With HSE06-D3(BJ)//r2SCAN+rVV10, we obtain for the etch step (*Si)2(*SiH)SiF + HF(g) → (*Si)2SiF2 + *SiH2 (HF breaking the Si-Si dimer bond; biaxially strained by +2%) on H-Si(100) surface (2×1, 1 H on each dimer atom) (supercell cross-section 1.23 nm²) (remark: r2SCAN+rVV10 missed its lab check on barriers) a barrier height ΔE‡ above the adsorbed pre-reaction complex of 1.54 eV, an E_TS (relative to separated reactants) of 1.20 eV and a backward activation energy E_a,b of 2.64 eV.
With r²SCAN, we obtain for an O atom (bonded to 4 In; to 5 In without the defect; 2.90 Å from the defect) at interstitial H (charge +1; as a hydroxyl; nearest metals In at 2.6 Å, In at 2.6 Å, In at 2.9 Å, In at 3.2 Å and Ga at 3.4 Å) in amorphous oxide of In and Ga in the atomic ratio 2:1 (remark: such values missed their lab check; a learned potential made the glass) a C_Q (e²qQ/h) of ¹⁷O of -2.08 MHz and a η_Q of 0.67.